DFT results

WF6 on C-type (bixbyite) In2O3(111) after fluorination to 10.1 F per square nanometre, not dissociated, surface concentration 0.56E14 cm-2 / ωB97M-V//r2SCAN+rVV10 (remark: not checked against measurements; one of several forms of this termination; a bond of the surface opens) / adsorption energy (negative if bound): -1.08 eV
MoCl4* on NH-precovered Mo(110), 10.7 NH nm⁻², lateral cell area: 1.12 nm² / rev-vdW-DF2 (remark: this method missed its lab check on clean surfaces; an adsorbed state may be short-lived) / adsorption energy E_ads (negative = bound): -3.13 eV
SiH2Cl2 adsorbed on Ru/Si-terminated CsCl-type RuSi(110) precovered with 6.2 CO per nm², lateral cell area: 0.97 nm² / optB88-vdW//rev-vdW-DF2 (remark: the same calculation in rev-vdW-DF2 missed its lab check on clean surfaces) / adsorption energy E_ads (negative = bound): -0.99 eV
PH3 adsorbed on Si(100)-(2×1), with one Br on each dimer atom, coverage 0.85 per nm², intact / RPBE-D3//r2SCAN+rVV10 (remark: not checked against measurements) / adsorption energy (negative if bound): -0.17 eV
Ir(acac)(CO)2 on O-covered Ir(111) at 7.4 O per nm², 1.61 nm² cell, acac: acetylacetonate / optB88-vdW//rev-vdW-DF2 (remark: the same calculation in rev-vdW-DF2 missed its lab check on clean surfaces) / adsorption energy E_ads (negative = bound): -1.87 eV / change in adsorbate binding energy from the clean surface (positive = weakened, negative = strengthened): 1.13 eV
AlCl3 on Al/Sc-terminated Al3Sc(111) with 8.6 preadsorbed Cl atoms/nm², lateral cell area: 1.16 nm² / rev-vdW-DF2 (remark: this method missed its lab check on clean surfaces; an adsorbed state may be short-lived) / adsorption energy E_ads (negative = bound): -0.36 eV
Mo((CH3)3CN)2(N(CH3)2)2 adsorbed on Si-terminated tetragonal MoSi2(112) precovered with 1.8 (CH3)3CN per nm², 1.65 nm² cell / optB88-vdW//rev-vdW-DF2 (remark: the same calculation in rev-vdW-DF2 missed its lab check on clean surfaces; the surface itself rearranges) / adsorption energy E_ads (negative = bound): -1.84 eV / change in adsorbate binding energy from the clean surface (positive = weakened, negative = strengthened): 1.42 eV
Si3H8 on Si-terminated NiSi2(111) with a preadsorbed CH2CHCH2 density of 5.2 × 10¹⁴ cm⁻², lateral cell area: 1.15 nm² / r2SCAN+rVV10//rev-vdW-DF2 (remark: the same calculation in rev-vdW-DF2 missed its lab check on clean surfaces; the surface itself rearranges; the layer has a lower arrangement that the search missed; the search may have missed a lower arrangement of the layer) / adsorption energy E_ads (negative = bound): -0.50 eV / change in adsorbate binding energy from the clean surface (positive = weakened, negative = strengthened): 0.02 eV
EtOH adsorbed on diamond(111), with one H on each top C atom, not dissociated, surface concentration 1.14E14 cm-2 / HSE06-D3//r2SCAN+rVV10 (remark: not checked against measurements) / adsorption energy (negative if bound): -0.24 eV
cyclo[C(CHCH3)CHCHCHCH] adsorbed on Ni/Si-terminated NiSi(010) (axes b < a < c) / r2SCAN+rVV10//rev-vdW-DF2 (remark: the same calculation in rev-vdW-DF2 missed its lab check) / adsorption energy E_ads (negative = bound): -3.67 eV / formation energy ΔE_f with respect to gaseous CH4 and H2: 5.67 eV
atomic N adsorbed on AlN(10-10), with one NH2 on each top Al and one H on each top N, 1.08 adsorbates per nm² / rev-vdW-DF2//r2SCAN+rVV10 (remark: not checked against measurements; at best metastable, as a reacted form is lower in r2SCAN+rVV10) / adsorption energy (negative if bound): -0.23 eV / E(adsorbate/surface) − E(surface) − ½E(N2): 4.93 eV
CH3I adsorbed on Al/Cu-terminated θ-CuAl2(101) / rev-vdW-DF2 (remark: this method missed its lab check) / adsorption energy E_ads (negative = bound): -0.44 eV / E_form (ref. CH4(g), HI(g), H2(g)): 0.22 eV
CO2/In0.5Ga0.5As(110), clean surface, not dissociated, surface concentration 0.69E14 cm-2 / RPBE-D3//r2SCAN+rVV10 (remark: the same calculation in r2SCAN+rVV10 missed its lab check; the alloy is an ordered stand-in) / adsorption energy (negative if bound): -0.23 eV
BCl3 adsorbed at the bare WC(0001) surface terminated by W atoms, not dissociated, surface concentration 1.14E14 cm-2 / vdW-DF2 (remark: the same calculation in r2SCAN+rVV10 missed its lab check; at best metastable, as a reacted form is lower in r2SCAN+rVV10) / adsorption energy (negative if bound): -1.16 eV
Al(N(CH3)2)2(dmap) adsorbed on Al/Cu-terminated η2-CuAl(001) (axes b < c < a), dmap: 1-dimethylamino-2-propoxide / rev-vdW-DF2 (remark: this method missed its lab check) / adsorption energy E_ads (negative = bound): -3.33 eV / formation energy with Al(s), CH4(g), H2O(g), NH3(g) and H2(g) as reference species: 2.98 eV
GeH4 adsorbed on fluorinated rutile SnO2(110) with 4.7 terminal and 4.7 bridging F per nm², not dissociated, surface concentration 0.78E14 cm-2 / HSE06-D3//r2SCAN+rVV10 (remark: not checked against measurements; depends on the slab's thickness; at best metastable, as a reacted form is lower in r2SCAN+rVV10) / adsorption energy (negative if bound): -0.27 eV
H2O adsorbed on Rh(111) precovered with 3.0 PF3 per nm², 1.01 nm² cell / r2SCAN+rVV10//rev-vdW-DF2 (remark: the same calculation in rev-vdW-DF2 missed its lab check on clean surfaces; the slab's lower magnetic state isn't used) / adsorption energy E_ads (negative = bound): -0.73 eV / change in adsorbate binding energy from the clean surface (positive = weakened, negative = strengthened): -0.08 eV
CH4 adsorbed on Co(0001), with a full layer of H in fcc hollows, coverage 1.19 per nm², intact / rev-vdW-DF2 (remark: not checked against measurements) / adsorption energy (negative if bound): -0.13 eV
OH adsorbed on GaN(10-10), with one NH2 on each top Ga and one H on each top N, coverage 1.01 per nm², intact / HSE06-D3//r2SCAN+rVV10 (remark: not checked against measurements; at best metastable, as a reacted form is lower in r2SCAN+rVV10) / adsorption energy (negative if bound): -0.67 eV
Al(C2H5)3 on Al-terminated RuAl(100) with a preadsorbed CO density of 7.4 × 10¹⁴ cm⁻², lateral cell area: 1.07 nm² / r2SCAN+rVV10//rev-vdW-DF2 (remark: the same calculation in rev-vdW-DF2 missed its lab check on clean surfaces; the layer rearranges into a lower form than its reference) / adsorption energy E_ads (negative = bound): -1.43 eV
NiCl2/NiAl(110) adsorption system (Al/Ni-terminated, 5.3 C2H5/nm² preadsorbed), lateral cell area: 0.94 nm² / rev-vdW-DF2 (remark: this method missed its lab check on clean surfaces; the layer rearranges into a lower form than its reference) / adsorption energy E_ads (negative = bound): -2.78 eV / change in adsorbate binding energy from the clean surface (positive = weakened, negative = strengthened): 0.32 eV
CO adsorbed on fluorinated wurtzite ZnO(0001), with 5.6 bridging F per nm², coverage 0.92 per nm², intact / rev-vdW-DF2//r2SCAN+rVV10 (remark: not checked against measurements; the slab has an unscreened polarization field) / adsorption energy (negative if bound): -0.42 eV
ZrCl4 on hydroxylated MgO(111) (13.1 μ-OH per nm²), not dissociated, surface concentration 1.09E14 cm-2 / rev-vdW-DF2//r2SCAN+rVV10 (remark: not checked against measurements) / adsorption energy (negative if bound): -2.30 eV
SiMe3(NHSiMe3) adsorbed on a free monolayer of WS2, coverage 0.72 per nm², intact / RPBE-D3//r2SCAN+rVV10 (remark: not checked against measurements) / adsorption energy (negative if bound): -0.68 eV
pyridine adsorbed on clean TaC(100), not dissociated, surface concentration 0.78E14 cm-2 / r2SCAN+rVV10 (remark: this method missed its lab check) / adsorption energy (negative if bound): -1.41 eV
SiH3(NMe2) adsorbed on fluorinated anatase TiO2(001), with 4.7 terminal F per nm², coverage 0.78 per nm², intact / RPBE-D3//r2SCAN+rVV10 (remark: not checked against measurements; the real surface's reconstruction is left out) / adsorption energy (negative if bound): -0.91 eV
SiH4 adsorbed on a PtSi(011) slab (axes b < a < c), Si-terminated and precovered with 10.1 F per nm², lateral cell area: 1.58 nm² / optB88-vdW//rev-vdW-DF2 (remark: the same calculation in rev-vdW-DF2 missed its lab check on clean surfaces; the surface itself rearranges; the layer rearranges into a lower form than its reference; an adsorbed state may be short-lived; it may split as it lands; the layer has a lower arrangement that the search missed; may include a further rebuilding of the surface) / adsorption energy E_ads (negative = bound): -0.21 eV / change in adsorbate binding energy from the clean surface (positive = weakened, negative = strengthened): 0.07 eV
SiH2(NHtBu)2 adsorbed on bare β-Si3N4(0001), not dissociated, surface concentration 0.67E14 cm-2 / rev-vdW-DF2//r2SCAN+rVV10 (remark: not checked against measurements; partly dissociated, with a bond stretched by over 18%; the surface is metastable, as it has a lower form; at best metastable, as a reacted form is lower in r2SCAN+rVV10) / adsorption energy (negative if bound): -5.22 eV
H2 on nickel-terminated δ-Ni2Si(100) (axes b < a < c) with a pre-existing silicon coverage of 13.4 atoms per nm², lateral cell area: 1.05 nm² / r2SCAN+rVV10//rev-vdW-DF2 (remark: the same calculation in rev-vdW-DF2 missed its lab check on clean surfaces) / adsorption energy E_ads (negative = bound): -0.08 eV
MoOCl4(ads) on bare monoclinic-phase HfO2(-111), not dissociated, surface concentration 0.76E14 cm-2 / ωB97M-V//r2SCAN+rVV10 (remark: not checked against measurements) / adsorption energy (negative if bound): -3.29 eV
SiH3CH3 adsorbed on Si-terminated NbSi2(10-12) precovered with 13.7 Si per nm², 1.53 nm² cell / rev-vdW-DF2 (remark: this method missed its lab check on clean surfaces; the layer has a lower arrangement that the search missed) / adsorption energy E_ads (negative = bound): -0.38 eV
Co(CO)3(NO) adsorbed on Co/Si-terminated CoSi2(110) / optB88-vdW//rev-vdW-DF2 (remark: the same calculation in rev-vdW-DF2 missed its lab check; a bond is so stretched that an adsorbate may be little more than its pieces; a ligand is bound by another atom than usual) / adsorption energy E_ads (negative = bound): -2.38 eV / formation energy with Co(s), CH4(g), H2O(g), NH3(g) and H2(g) as reference species: 5.86 eV